First-principles data

We ran r2SCAN on D022 GaMn3 (remark: not the ground state; doubtful) and found that its cell volume per atom is 13 Å3/atom.
We ran PBEsol on Zn3PbS3Te in R3m and found that its cell volume per atom is 24 Å3/atom.